* Ba4LaSn3O12 [Im-3m], neutral Ba vacancy (VBa), 40-atom cell, from the pure elements: SevenNet-0 (machine-learned potential) formation energy 8.4 eV
* CaPt2B2C [I4/mmm], neutral interstitial Pt (Pt_i), 30-atom cell, from the pure elements: r²SCAN+SOC (remark: doubtful: it includes the strain energy of another functional's geometry) formation energy 3.2 eV